Simulation summary

| Crystal | Symmetry | Functional | Result |
|---|---|---|---|
| La2ZnS4 | Pnma | r2SCAN+rVV10 | mean Bader basin volume (La) 21.7 Å³; mean Bader basin volume (Zn) 13.6 Å³; mean Bader basin volume (S) 33.4 Å³ |
| C14H12Ag2N8S2 | Aea2 | r2SCAN+rVV10 | mean Bader basin volume (Ag) 21.8 Å³; mean Bader basin volume (C) 9.2 Å³; mean Bader basin volume (N) 15.5 Å³; mean Bader basin volume (H) 6.4 Å³; mean Bader basin volume (S) 26.4 Å³ |
| CeEuP2 | R-3m | r2SCAN+rVV10 | mean Bader basin volume (Ce) 20.0 Å³; mean Bader basin volume (Eu) 19.5 Å³; mean Bader basin volume (P) 30.4 Å³ |
| Ca2Pt2InGa3 | Cm | DFT (r2SCAN) | mean Bader basin volume (Ca) 13.6 Å³; mean Bader basin volume (Pt) 26.4 Å³; mean Bader basin volume (In) 23.4 Å³; mean Bader basin volume (Ga) 18.8 Å³ |